Computed values

crystal  symmetry  expt.  functional  result
ScGaTi2Sn2Nb2O16  P2  -  r2SCAN  crystallographic density Dx 5.55 g/cc; decomposition energy ΔEd (compound minus competing phases) 48 meV per atom; cohesive energy 6.11 eV/atom
Hf4Ni4Ga2SbAs  I-4  -  r2SCAN  crystallographic density Dx 10.41 g/cc; decomposition energy ΔEd (compound minus competing phases) 9 meV per atom; cohesive energy 5.35 eV/atom
GdMnNi2Cu2  Cmmm  -  r2SCAN  crystallographic density Dx 8.65 g/cc; decomposition energy ΔEd (compound minus competing phases) 12 meV per atom; cohesive energy 4.30 eV/atom; N(EF) 0.44 per eV per atom
Sr2HoMoO6  P21/c  -  r²SCAN+U  crystallographic density Dx 6.40 g/cc; decomposition energy ΔEd (compound minus competing phases) -9 meV per atom
2H-gallium(II) sulfide  -  density = 3.8 g/cm³  r²SCAN+D4  crystallographic density Dx 3.92 g/cc; decomposition energy ΔEd (compound minus competing phases) -91 meV per atom
K2AlOHF5  P2  -  r²SCAN+rVV10  crystallographic density Dx 2.70 g/cc; decomposition energy ΔEd (compound minus competing phases) 76 meV per atom; cohesive energy 4.47 eV/atom
Hf2TiWAl3  P6mm  -  r2SCAN  crystallographic density Dx 9.30 g/cc; cohesive energy 5.55 eV/atom; N(EF) 0.47 per eV per atom
Sr2Hf2Ta3Fe4Sb5S2  I-4m2  -  r2SCAN  crystallographic density Dx 8.91 g/cc; cohesive energy 5.02 eV/atom; N(EF) 0.058 per eV per atom
Rb12BaSn5I12  P3m1  -  r2SCAN  crystallographic density Dx 3.85 g/cc; decomposition energy ΔEd (compound minus competing phases) 27 meV per atom; cohesive energy 2.84 eV/atom; N(EF) 0.07 per eV per atom
MoRe4N3  P63/mmc  -  r2SCAN  crystallographic density Dx 16.61 g/cc; cohesive energy 6.45 eV/atom; N(EF) 0.306 per eV per atom
Ga4SnO8  C2/m  -  r2SCAN  crystallographic density Dx 5.81 g/cc; decomposition energy ΔEd (compound minus competing phases) 10 meV per atom; cohesive energy 4.90 eV/atom
Al3B  P-3m1  -  r2SCAN  crystallographic density Dx 2.83 g/cc; cohesive energy 4.23 eV/atom; N(EF) 0.268 per eV per atom